Computed values

[DFT (PBE)] VSiC₂ [P3m1], spin-polarized, FM: volume = 11.1 Å³ per atom
[DFT (PBEsol)] ordered InAs₀.₅Sb₀.₅ [P4̄m2]: volume = 31.4 Å³ per atom